compound & space group & system & method & result \\
\hline
monoclinic Cu2ZnGeTe2S2 & C2 & T = 300 K & r2SCAN meta-GGA & a-axis lattice thermal conductivity 6.4 W m-1 K-1; lattice thermal conductivity κ_l in the b direction 6.4 W m-1 K-1; lattice thermal conductivity along the c axis 6.4 W m-1 K-1 \\
LiBaAgGeS4 & I-4 & at 300 K & r2SCAN meta-GGA & lattice contribution to the thermal conductivity 1.1 W m-1 K-1; isotopically pure lattice thermal conductivity 1.1 W m-1 K-1; lattice thermal conductivity κ_L for 100 nm grains 0.81 W m-1 K-1; lattice thermal diffusivity (D_lat) 0.68 mm²/s; isochoric volumetric heat capacity 1.63 MJ/(m³ K); anharmonic phonon line width in % of frequency (heat-capacity-weighted average) 4.9 \\
MgSi(BO3)2 & R-3 & at 600 K & r2SCAN meta-GGA & lattice contribution to the thermal conductivity 12 W m-1 K-1; isotopically pure lattice thermal conductivity 12 W m-1 K-1; lattice thermal conductivity κ_L for 100 nm grains 9.5 W m-1 K-1; lattice thermal diffusivity (D_lat) 2.8 mm²/s; isochoric volumetric heat capacity 4.13 MJ/(m³ K); anharmonic phonon line width in % of frequency (heat-capacity-weighted average) 1.7 \\
RbMnP & P4/nmm & at 600 K & r2SCAN+rVV10 & lattice contribution to the thermal conductivity 2.7 W m-1 K-1; isotopically pure lattice thermal conductivity 2.7 W m-1 K-1; lattice thermal conductivity κ_L for 100 nm grains 2.0 W m-1 K-1; lattice thermal diffusivity (D_lat) 1.6 mm²/s; isochoric volumetric heat capacity 1.70 MJ/(m³ K); anharmonic phonon line width in % of frequency (heat-capacity-weighted average) 2.3 \\